- Al11InSb12 (Cm): PET-OMAD-S (machine-learned potential) (remark: doubtful: it relaxed to a cell whose proportions differ from the given one's by over 8%) S-wave velocity of the polycrystalline material 2.030 km s⁻¹, Debye temperature from elastic wave velocities 237.9 K